Na2SrCoO4 (I-42m, no. 121) / r²SCAN+U / highest magnetic moment on any atom: 3.01 Bohr magnetons / magnetization: 0.53 T / min(E_non-FM) − E_FM: 11.2 meV per magnetic atom
Zn7Ga24O4N26 (Imm2), temperature: 300 / Boltzmann equation in r²SCAN / average frequency-normalised phonon broadening at room temperature at the r2SCAN level: 0.4 % / off-diagonal fraction κ_OD/κ_L at room temperature (BTE, r2SCAN): 1.91 %
AgMnF6 (P-1, no. 2) / r²SCAN+U / highest magnetic moment on any atom: 2.46 Bohr magnetons / magnetization: 0.23 T / min(E_non-FM) − E_FM: -18 meV per magnetic atom
SmInS3 (Pnma, no. 62) / HSE06+D3 (remark: 4f levels left out) / calculated band-gap energy: 2.25 eV
CdAu2SnS4 (P-1, no. 2) / HSEsol / heat of formation: -0.36 eV/atom
Ni3CuBe4 (Im-3m, no. 229) / DFT-r2SCAN / r2SCAN resistivity of a square wire of width 8 nm at room temperature: 18.1 micro-ohm cm
HfNb2ON4 (Cmc21) / DFT-r2SCAN / mass per unit volume: 6.88 g cm⁻³ / energy above the lowest-energy combination of other phases: 36 meV atom⁻¹ / cohesive energy (E_coh): 6.83 eV/atom
BeSiF6(2-1-13) (R-3, no. 148) / DFT-r2SCAN / surface energy γ: 0.47 J/m2